DFT results

Task: estimate the r2SCAN+rVV10 result for the reaction SiH3Cl(g) → SiH2Cl* + H* (dissociative adsorption) at facing atoms of two dimer rows (bare Si and bare Si) on bare Si(001)-2×1 (2.36 nm² cell) (remark: so low a frequency is only rough).
Answer: saddle-point imaginary-mode frequency (lower bound) 122 1/cm

Task: estimate the r²SCAN result for an O atom (bonded to 1 In and 2 Ga; 2.58 Å from the defect) at an O vacancy holding one H (charge -1; as H on metal; the missing O was bonded to 3 In; nearest metals In at 1.9 Å, In at 1.9 Å, In at 2.0 Å, Zn at 2.9 Å and Ga at 3.5 Å) in amorphous InGaZnO4 (cooled at 3 K/ps) (remark: not checked against measurements; a learned potential made the glass; metals trap two of the electrons, and in HSE06 such forms are almost never as stable as charge +1; includes a lasting rearrangement of the glass; without the cell's charged background, about 0.2 eV higher per unit of positive charge; with the core hole its sign may differ).
Answer: O 1s XPS binding energy shift (initial-state approximation) referenced to the mean of all O sites in the defect-free film 0.26 eV and initial-state chemical shift of the O 1s XPS binding energy from the same atom's defect-free value -0.10 eV

Task: estimate the r2SCAN with HSE06 band edges result for Na substituting for Al in MgAl2O4 spinel (in the growth that favours it most, with chemical potentials relative to the elements of -2.29 eV for Na and -6.77 eV for Al) (remark: not converged with the cell's size; not checked against measurements).
Answer: formation energy (charge -2, Fermi level at VBM) 8.43 eV and energy of defect formation with the Fermi level at the gap centre 1.25 eV

Task: estimate the ωB97M-V//r2SCAN+rVV10 result for atomic F adsorbed on bare Ge(100), with buckled dimers (p(2×2)) (coverage 0.78 per nm²) (remark: the same calculation in r2SCAN+rVV10 missed its lab check).
Answer: binding energy to the surface (negative if bound) -4.46 eV and energy of adsorption from half an isolated F2 molecule -3.64 eV

Task: estimate the RPBE result for MoSi2 (C11b), (211) twin boundary (remark: not checked against measurements).
Answer: W_sep (work of separation) 2.77 J m⁻²

Task: estimate the HSE result for a N self-interstitial in hexagonal GaN (charge +2, spin 1/2, about C1 symmetry, nucleus: Ga with 4 N at 1.92 to 1.95 Å, 5.38 Å from the atom with the most spin) (remark: the isotropic part lacks core polarization).
Answer: smallest-magnitude principal value of the ⁶⁹Ga hyperfine tensor 7.08 MHz, gallium-69 hyperfine parameter along the principal axis of second-strongest coupling 7.40 MHz and ⁶⁹Ga principal hyperfine coupling constant (largest in magnitude) 10.9 MHz

Task: estimate the RPBE//rev-vdW-DF2 result for the reaction CH3N(CH2)CH2O* → CH3N(CH2)CH2* + O* on Cu(111) (remark: no saddle was found on the path; the top lies below the separated reactants or products).
Answer: proposed-path barrier height above the adsorbed initial state 0.48 eV

Q: What does r2SCAN molecular dynamics give for one impact of a neutral 25 eV Ar atom on amorphous SiO2 with 1.4 free OH per nm² (incident along the normal, on a line that passes 0.34 Å from O 0.6 Å below the top and 1.46 Å from Si 1.2 Å below the top, slab at 0 K, depths below the host's highest atom, negative above it) (remark: the total energy wasn't well conserved; one trajectory, not a mean; a learned potential made the glass)?
A: The kinetic energy carried by the projectile 49.4 fs into the trajectory is 2.65 eV, the kinetic energy carried by the projectile 67.4 fs into the trajectory is 2.69 eV, the kinetic energy carried by the projectile 100.4 fs into the trajectory is 3.17 eV, the kinetic energy carried by the projectile 148.4 fs into the trajectory is 2.46 eV, the kinetic energy carried by the projectile 262.4 fs into the trajectory is 0.58 eV and the kinetic energy carried by the projectile 329.9 fs into the trajectory is 0.69 eV.

Task: estimate the ωB97M-V//ωB97X-D3(BJ) result for the Si(SiCl3)Cl2⁻ + SiCl3 dissociation channel of gas-phase Si3Cl8⁻ (parent molecule: octachlorotrisilane) (remark: not checked against measurements).
Answer: energy of dissociation at 0 K 1.60 eV

Q: What does harmonic transition-state theory on r2SCAN+rVV10//rev-vdW-DF2 give for RuH* → Ru* + H* on Ru(0001) (remark: the same calculation in rev-vdW-DF2 missed its lab check on barriers)?
A: The log10(kf/s⁻¹) at 200 °C is 11.7, the log10(kf/s⁻¹) at 300 °C is 12.0, the log10(kf/s⁻¹) at 400 °C is 12.2 and the 300 °C reverse rate constant per site at unit coverages, log10(k/s⁻¹) is 10.0.

Task: estimate the r2SCAN + defect scattering theory result for interstitial N in Al6Re (Cmcm) (remark: not checked against measurements; only the initial slope, as a whole at.% may add far less).
Answer: isotropic average of the dilute-limit defect resistivity per at.% 45.3 μΩ cm per at.%, residual resistivity increase per at.% of defects along [100], dilute limit 67.1 μΩ cm per at.%, dρ_0,b/dc (c → 0) 35.3 μΩ cm per at.% and Δρ0,c per at.% in the dilute limit 33.4 μΩ cm per at.%

Q: What does DD-PBE0 give for interstitial H in amorphous In-Ga oxide (In:Ga = 1:1) (mean over samples) (remark: a learned potential made the glass; the activation energy is too high, to judge by measurements)?
A: The minimax barrier for long-range diffusion starting at the lowest-energy site, charge state +1 is 1.54 eV.

Q: What does transition-state theory on r2SCAN+rVV10 with PBEsol's prefactor give for a single Ir adatom at a B step (with a triangular microfacet), with Ni in every second site of its edge, of Ir(111) (remark: this method missed its lab check on barriers; the adatom is metastable, as it's lower once it enters or rearranges the surface; the slab's magnetism may be an artefact; the added element's arrangement is assumed)?
A: The hopping rate per path for step descent at 25 °C is 0.0035 s⁻¹, the hopping rate per path for step descent at 100 °C is 3.2 s⁻¹, the hopping rate per path for step descent at 250 °C is 7600 s⁻¹ and the hopping rate per path for step descent at 400 °C is 560000 s⁻¹.

Task: estimate the transition-state theory on rev-vdW-DF2//r2SCAN+rVV10 result for the reaction O-H* + HfCp2Me2 → O-Hf(C5H5)2Me* + CH4 (HfCp2Me2 = bis(cyclopentadienyl)dimethylhafnium) on amorphous TiO2 with 4.1×10¹⁴ OH/cm² (1.46 nm² cell, gas at 10 Pa) (remark: this method missed its lab check on sticking probabilities; one patch of a glass that a learned potential made).
Answer: Arrhenius Ea of the reaction from the adsorbed state at 250 °C 0.18 eV, log10 k_fwd (k_fwd in s⁻¹, adsorbed reactant) at 250 °C 10.1, log10 of the back-reaction rate constant in s⁻¹ at 250 °C -10.9 and log10 γ (γ = reaction probability per collision) at 250 °C -0.6

Q: What does RPBE on rescaled rev-vdW-DF2 geometries give for one Cl-for-Si substitution 5.3 Å deep in ZrSi2(021) with Si termination (axes c < a < b) (remark: the same calculation in rev-vdW-DF2 missed its lab check on pure metals)?
A: The E_f(Cl_Si) vs. HCl(g) − 0.5 H2(g) and solid Si is 2.29 eV.

Task: estimate the r2SCAN with half a core hole result for an O atom (of a hydroxyl; neighbours Zn at 1.98 Å (which has 4 O), Zn at 2.05 Å (4 O), Zn at 2.21 Å (4 O); H at 0.969 Å; 0.97 Å from the defect) at interstitial H (charge +1; as a hydroxyl; nearest metals Zn at 2.4 Å, Zn at 2.4 Å, Zn at 2.5 Å, Zn at 2.9 Å and Zn at 2.9 Å) in In-Zn-O in the amorphous phase (In:Zn at. ratio 1:3) (1 eV broadening, energy scale calibrated to ZnO's measured peak) (remark: such values missed their lab check; a learned potential made the glass).
Answer: oxygen K-edge XAS onset (0.25 Mb cross-section threshold) 533.83 eV, absorption-weighted mean photon energy ⟨E⟩ at the O K edge from 528 to 548 eV 539.91 eV, energy position of peak 1 of 2 in the O K-edge X-ray absorption near-edge structure 536.5 eV and O K-edge absorption peak energy (2nd of 2 peaks) 540.2 eV

Q: What does LAK on r2SCAN geometries give for a Ga atom (bonded to 5 O at 1.87 to 2.16 Å) in amorphous form of Ga2O3 (defect-free, quenched sample 1) (remark: such values missed their lab check; a learned potential made the glass; the sign means little, as η is near 1)?
A: The nuclear quadrupole coupling constant C_Q of ⁷¹Ga is 17.5 MHz.

Task: estimate the RPBE result for Mn substituting for Al at the Σ5 (310)[001] symmetric tilt grain boundary in RuAl with the CsCl structure (one solute atom per 0.84 nm²) (remark: not checked against measurements; the host has moments that may be an artifact).
Answer: Rice-Wang ΔW_sep per solute, most favorable free-surface site on either side of the fracture (< 0 embrittling) 0.05 eV

Task: estimate the r2SCAN+rVV10 result for an unsupported MgO(100) film (NaCl structure, Fm-3m, 8 cation layers) (2×2 cell, with 4 H2O taken up on each face per 35 Å² cell) (remark: not checked against measurements).
Answer: mean d(M–O_5c) at the surface 2.06 Å, average net atomic charge (Bader) of surface oxygen with 5 cation neighbors -1.65 e, ⟨M–OH⟩ bond length for surface OH on 1 metal center 2.09 Å, average Bader charge per surface OH with 1 cation neighbor -0.75 e, ⟨M–OH⟩ bond length for surface OH shared by 5 metal centers 2.19 Å and avg. OH Bader charge (at the surface, bound to 5 cations) -0.89 e

Task: estimate the RPBE result for Mo self-diffusion along the coincidence interface of Mo(110) with Ta-terminated WC-type TaN(0001) (matched at 15:14 surface cells, rotated by 0.4°, TaN strained by 1.4% and -0.7%) (remark: the same calculation in r2SCAN missed its lab check; an idealized interface; metastable, as the host can rebuild around the defect).
Answer: change in diffusion activation energy from bulk to boundary (direction of lowest activation energy) -0.35 eV

Q: What does PBEsol (partly with r2SCAN force constants) + T-matrix and Boltzmann transport give for interstitial H in monoclinic HfO2 (charge +1, no free-carrier scattering, 1e20 defects/cm³, axes a < b < c) (remark: the same calculation in r2SCAN missed its lab check on dopants that give free carriers; the defect's scattering is probably a little low; the host's anharmonic force constants fit less well than usual)?
A: The κL along a at room temperature is 12.4 W m-1 K-1, the b-axis lattice thermal conductivity κ_lat at room temperature is 14.3 W m-1 K-1 and the lattice thermal conductivity perpendicular to the ab plane at room temperature is 10.8 W m-1 K-1.

Q: What does r2SCAN with semicore states give for a Ga atom (bonded to 4 O at 1.82 to 1.87 Å) (the higher in coupling of 2 such) in amorphous In-Ga-Zn-O (In:Ga:Zn = 3:1:2) (defect-free, quenched sample 5) (remark: such values missed their lab check; a learned potential made the glass)?
A: The nuclear quadrupole coupling constant C_Q of ⁷¹Ga is 13.4 MHz.

Q: What does r²SCAN give for interstitial hydrogen in amorphous indium zinc oxide (In:Zn = 1:1) (mean over O sites bonded to 3 In + 1 Zn) (remark: a learned potential made the glass; not checked against measurements)?
A: The energy referenced to the average over O sites, charge +1 is 0.11 eV.

Q: What does optB88-vdW//rev-vdW-DF2 give for adsorbed (CH3)3CNH on Mo(110) (remark: the same calculation in rev-vdW-DF2 missed its lab check)?
A: The formation energy referenced to gas-phase CH4, NH3 and H2 is 1.04 eV.

Q: What does HSE give for substitutional N at the O site in amorphous In2O3 (mean over 9 sites with 4 In around the replaced O) (remark: a learned potential made the glass; not checked against measurements, and a related check on crystals missed; the RPA puts such levels lower in energy)?
A: The transition level ε(+1/-1) measured down from the CBM is 0.32 eV.

Task: estimate the r²SCAN result for an O atom (bonded to 2 Ga and 1 Zn; 3.78 Å from the defect) at interstitial H (charge -1; as a hydroxyl; nearest metals Zn at 2.4 Å, Ga at 2.5 Å, Ga at 2.6 Å, In at 2.8 Å and Ga at 2.8 Å) in amorphous In-Ga-Zn-O (In:Ga:Zn = 2:1:2) (remark: not checked against measurements; a learned potential made the glass; the structure isn't a minimum in HSE06; it may ionize in a larger cell; metals trap two of the electrons, and in HSE06 such forms are almost never as stable as charge +1; includes a lasting rearrangement of the glass; without the cell's charged background, about 0.2 eV higher per unit of positive charge; with the core hole its sign may differ).
Answer: O 1s XPS binding energy shift (initial-state approximation) referenced to the mean of all O sites in the defect-free film -0.19 eV and initial-state chemical shift of the O 1s XPS binding energy from the same atom's defect-free value -0.30 eV

Q: What does r2SCAN+rVV10 give for wurtzite AlN with Sc on 33.3% of the cation sites ((0001) film at +2% biaxial strain, one quasi-random Al32Sc16N48 cell) (remark: the same calculation in HSE06 missed its lab check)?
A: The theoretical Eg (counting any defect levels) is 3.2 eV.

Task: estimate the PBE0-D3(BJ) result for the gas-phase reaction Al(N(CH3)2)2I → AlH(N(CH3)2)I + CH3NCH2 (remark: not checked against measurements).
Answer: reaction enthalpy ΔrH at T = 298 K 175.4 kJ/mol and molar reaction entropy at 298 K, 1 bar 172 J/(mol K)

Task: estimate the HISS result for an O vacancy with added H near the interface of amorphous Al2O3 on bixbyite In2O3(001) (7.3 Å into the bixbyite In2O3 from interface 1) (remark: one site in one model; the passivant doesn't stay bonded at the defect; not checked against measurements).
Answer: binding energy of H relative to a free H atom (positive if bound), charge state +2 before and after binding 1.76 eV

Q: What does rev-vdW-DF2 give for the reaction CH2CHCH* → CHCHCH* + H* on Si-terminated C54-TiSi2(111) (remark: this method missed its lab check; the surface itself rearranges)?
A: The activation barrier relative to the adsorbed reactant is 0.72 eV.

Task: estimate the ωB97M-V//ωB97X-D3(BJ) result for AlH2(SiH3)⁺ → SiH3⁺ + AlH2 (gas phase) (remark: not checked against measurements).
Answer: energy of dissociation at 0 K 2.06 eV

Task: estimate the scalar-relativistic r2SCAN result for a free pair of neutral lithium and lead atoms (lowest electronic state found).
Answer: energy of the next electron configuration found above the lowest at 0.125 Å separation 0.99 eV, energy of the next electron configuration found above the lowest at 0.8 Å separation 0.85 eV, energy of the next electron configuration found above the lowest at 0.9 Å separation 0.45 eV, energy of the next electron configuration found above the lowest at 1 Å separation 0.38 eV, energy of the next electron configuration found above the lowest at 1.1 Å separation 0.37 eV and energy of the next electron configuration found above the lowest at 1.2 Å separation 0.32 eV